Computed values

crystal, space group, theory, ρλ along the worst axis [×10⁻¹⁶ Ω m²]
hexagonal Hf₄BiSbP₂, P-6m2, r²SCAN, 63.1
Y3PtIn5, P-62m, r²SCAN, 43.6
tetragonal TiNbPt₆ intermetallic, P4/mmm, r²SCAN, 16.6
orthorhombic BaY₅Ag₆ intermetallic, Cmmm, r²SCAN, 18.6